DFT results

[HISS] wurtzite AlN (space group P6_3mc, No. 186), nitrogen-site vacancy (VN), spin magnetic moments of 0 and 1 μB in charge states -1 and -2, respectively (remark: the spin is unsure): mass-weighted displacement ΔQ between the charge states (-1/-2) = 3.06 amu^½ Å, largest displacement of an atom between the charge states (-1/-2) = 0.30 Å
[ωB97X-D3(BJ)] gaseous InCl2(OMe), name: dichloro(methoxo)indium: shortest In-Cl distance (center to ligand) = 2.283 Å, longest In-Cl distance (center to ligand) = 2.298 Å, In-O distance = 1.951 Å, Cl-In-Cl angle = 121 degrees, smallest Cl-In-O angle = 118 degrees, largest Cl-In-O angle = 121 degrees
[PBEsol] fully passivated Ge(100)-2×1 with one OH on each dimer atom along one side of the row and one H on each along the other, band of the bend of GeH bonded to three Ge (the higher in wavenumber of 2 such; one mode per cell) at the reacting site after the step O-H* + Hf(NMe2)4 → O-Hf(NMe2)3* + HNMe2, 1.3 nm² per periodic cell (remark: the product may have lower forms): harmonic wavenumber = 526 cm-1
[transition-state theory on ωB97M-V//PBE0-D3(BJ)] the gas-phase reaction SiMe3(O2CH) → SiHMe3 + CO2 (remark: not checked against measurements): log10 of the high-pressure rate constant in s⁻¹ (200 °C) = -13.3, log10 of the high-pressure rate constant in s⁻¹ (300 °C) = -8.7, log10 of the high-pressure rate constant in s⁻¹ (400 °C) = -5.4
[LAK on r²SCAN geometries] amorphous In-Ga-Zn oxide (In:Ga:Zn = 3:1:2), In atom (bonded to 6 O at 2.09 to 2.28 Å), defect-free, quenched sample 3 (remark: such values missed their lab check, which had only other elements; a learned potential made the glass): quadrupole coupling C_Q of ¹¹⁵In = -145 MHz
[r²SCAN+rVV10 with HSE06 band edges] molybdenite (MoS2) (space group P6_3/mmc, No. 194), silver-on-molybdenum substitution (AgMo), Δμi = 0 for all elements, relative to the elemental phases (remark: not checked against measurements): formation energy with Fermi level in mid gap = 6.82 eV, most stable charge with Fermi level in mid gap = -1 e
[ωB97M-V/C-PCM//B3LYP-D4 with no outer waters] reaction [PbF(H2O)3]⁺ + F⁻ ⇌ [PbF2(H2O)] + 2 H2O in aqueous solution (remark: the same calculation in ωB97M-V/SMD missed its lab check): log10 of the binding constant at 25 °C = 16.0
[a collision-limit estimate on PBE0-D3(BJ) with Lindemann falloff] gas-phase reaction Ru(cymene)(chd) → Ru(chd) + cymene, chd: 1,3-cyclohexadiene, cymene: p-cymene (remark: not checked against measurements): log10 of an upper bound on the rate constant in s⁻¹ (300 °C, in 100 Pa of N2) = -7.5
[HSE06 ΔSCF on r²SCAN+rVV10 geometries] bare Si(100), with buckled dimers (p(2×2)), Zn atom (in CH3Zn; bonded to C, and to Si of the surface) of reacted ZnMe2 (split into CH3Zn (on Si) and CH3 (on Si)), coverage 0.85 per nm² (remark: its lab check passed, but had no case like this; its calibration, in a metal, may not carry over; other products may be lower): core-level Zn 2p3/2 binding energy (from the vacuum level of the adsorbate-free surface, calibrated to one measured line) = 1027.38 eV
[optB88-vdW//rev-vdW-DF2] dissociation of SiHN(C(CH3)(NCH(CH3)2))(CH(CH3)2)* into SiN(C(CH3)(NCH(CH3)2))(CH(CH3)2)* and H* on the Si-terminated CoSi2(111) surface (remark: not checked against measurements): reaction energy (each species adsorbed separately) = -0.38 eV
[r²SCAN ΔSCF] low-density a-InGaZnO4 model with ρ = 5.53 g·cm⁻³, O atom (neighbours Ga at 1.85 Å (which has 4 O), Zn at 1.92 Å (4 O), In at 2.14 Å (5 O), Zn at 2.42 Å (3 O); 2.54 Å from the defect) at an O vacancy (charge 0; the missing O was bonded to 1 Ga and 2 Zn; nearest metals Zn at 1.7 Å, Ga at 1.9 Å, Zn at 2.5 Å, Zn at 3.3 Å and Ga at 3.8 Å) (remark: not checked against measurements; a learned potential made the glass; it may ionize in a larger cell): core-level O 1s binding-energy shift (relative to its element's mean in the defect-free film) = 0.24 eV
[binary-encounter-Bethe (BEB) theory on Hartree-Fock orbitals with an ωB97M-V threshold] gaseous SnHEt2, name: diethylhydridotin (remark: not checked against measurements): electron-impact ionization rate coefficient (Maxwellian electrons, kT = 2 eV) = 8.2e-16 m³/s, electron-impact ionization rate coefficient (Maxwellian electrons, kT = 3 eV) = 4.9e-15 m³/s, electron-impact ionization rate coefficient (Maxwellian electrons, kT = 5 eV) = 2.6e-14 m³/s, electron-impact ionization rate coefficient (Maxwellian electrons, kT = 10 eV) = 1.2e-13 m³/s
[optB88-vdW//rev-vdW-DF2] the reaction MoO2Cl2* + AlH2* → AlH2Cl* + MoO2Cl* on Mo(110) (remark: this method puts whole depositions too far uphill): reaction energy (each species adsorbed separately) = -0.21 eV
[PBE0-D3(BJ)//ωB97X-D3(BJ)] gas-phase dissociation AlMe(nPr) → AlMe + nPr (remark: not checked against measurements): bond dissociation energy at 0 K = 1.73 eV
[harmonic transition-state theory on rev-vdW-DF2] *IrCl2 + *H → *IrCl + *HCl on Ir(111) (remark: this method missed its lab check on barriers): log10 of the backward rate constant in s⁻¹ (300 °C, per site at unit coverages) = 11.6
[B2GP-PLYP-D3(BJ)//ωB97X-D3(BJ)] gaseous ZnEt2(py), name: diethyl(pyridine)zinc (remark: not checked against measurements): vertical ionization energy = 7.68 eV, adiabatic ionization energy = 6.80 eV, adiabatic electron affinity = 0.34 eV, anion vertical detachment energy = 0.62 eV